{"compound": "monoclinic Ag2HgSnS3Te", "space_group": "Cm", "system": "(010) face, thickness t = 16.3 Å", "method": "r2SCAN+D3(BJ)-ATM+SOC", "remark": "doubtful: it includes the strain energy of another functional's geometry", "surface energy [J/m²]": 0.39}
{"compound": "tetragonal CaNiSiGe2", "space_group": "I4mm", "system": "(100) face, thickness t = 8.4 Å", "method": "DFT (r2SCAN)", "surface energy [J/m²]": 0.88}